Simulation summary

formula	space group	case	method	remark	result
stannite-type Cu2CdSiTe4	-	Ti_Cu, 1 in 8	r²SCAN	doubtful: the moment doesn't fit the electron count, so bands are partly filled on this k-mesh	total spin moment per cell 2.403 Bohr magnetons; largest local spin magnetic moment μ_spin 1.579 Bohr magnetons
stannite Cu2ZnSiTe4	I-42m	Mo substituting for Zn, 1 in 4	PBEsol	doubtful: the moment doesn't fit the electron count, so bands are partly filled on this k-mesh	total spin moment per cell 1.852 Bohr magnetons; largest local spin magnetic moment μ_spin 1.057 Bohr magnetons
KVCl6	F-43m	W_V, 1 in 4	HSE06	-	total spin moment per cell 1 Bohr magnetons; largest local spin magnetic moment μ_spin 0.350 Bohr magnetons
RbTl2InBr4	P2/m	Tl_Br^0 (next to 1 In, 2 Rb and 3 Tl), 32-atom cell	PBEsol	doubtful: the moment doesn't fit the electron count, so bands are partly filled on this k-mesh	total spin moment per cell 1 Bohr magnetons; largest local spin magnetic moment μ_spin 0.224 Bohr magnetons
Li3SbNi2O6	C2/m	Li_i^0, 36-atom cell	TASK	-	total spin moment per cell 11 Bohr magnetons; largest local spin magnetic moment μ_spin 1.624 Bohr magnetons
In2GaN3	P31m	V_In^0 (site 2 of 2), 36-atom cell	LDA	doubtful: the moment doesn't fit the electron count, so bands are partly filled on this k-mesh	total spin moment per cell 2.847 Bohr magnetons; largest local spin magnetic moment μ_spin 0.560 Bohr magnetons
orthorhombic MgGeN2	Pna21	Ga substituting for Ge, 1 in 8	rev-vdW-DF2	doubtful: the moment doesn't fit the electron count, so bands are partly filled on this k-mesh	total spin moment per cell 0.820 Bohr magnetons; largest local spin magnetic moment μ_spin 0.125 Bohr magnetons
Sn3S4Se2	P3m1	Sb substituting for Se (site 1 of 2), 12.5% Sb	vdW-DF2	doubtful	total spin moment per cell 0.095 Bohr magnetons; largest local spin magnetic moment μ_spin 0.014 Bohr magnetons
InGa4BAs6	P-4m2	neutral As vacancy (next to 2 B and 2 Ga), 24-atom cell	PBEsol	doubtful: the cell isn't fully relaxed	total spin moment per cell 0.000 Bohr magnetons; largest local spin magnetic moment μ_spin 0.000 Bohr magnetons
Zn2GeSi2O8	C2/m	Sb_Si, 10% Sb	r²SCAN	-	total spin moment per cell 1 Bohr magnetons; largest local spin magnetic moment μ_spin 0.216 Bohr magnetons
iron(III) chloride	P1	S_Cl (site 3 of 6), 1 in 24	BEEF-vdW	-	total spin moment per cell 1.004 Bohr magnetons; largest local spin magnetic moment μ_spin 3.661 Bohr magnetons
CrPt2Pd	P4/mmm	Mn_Cr, 1 in 8	PBEsol	doubtful	total spin moment per cell 21.55 Bohr magnetons
As2Te3	-	Cl substituting for Te (3-fold site) in a sheet, 16.7% Cl	r²SCAN	doubtful: the moment doesn't fit the electron count, so bands are partly filled on this k-mesh	total spin moment per cell 0.667 Bohr magnetons; largest local spin magnetic moment μ_spin 0.188 Bohr magnetons
trigonal selenium	P3121	Mn_Se, 3.7% Mn	r²SCAN+rVV10	doubtful: the moment doesn't fit the electron count, so bands are partly filled on this k-mesh	total spin moment per cell 3.22 Bohr magnetons; largest local spin magnetic moment μ_spin 3.617 Bohr magnetons
MgZn2WN4	I-42m	Au_Mg, 1 in 5	PBEsol	-	total spin moment per cell 1 Bohr magnetons; largest local spin magnetic moment μ_spin 0.282 Bohr magnetons
TaRuFeAl	F-43m	Fe_Ta^0, 32-atom cell	TASK	doubtful: the moment doesn't fit the electron count, so bands are partly filled on this k-mesh	total spin moment per cell 6.778 Bohr magnetons; largest local spin magnetic moment μ_spin 3.244 Bohr magnetons